[LDA] Al₄ZrY in F4̄3m: E_f = -0.56 eV/atom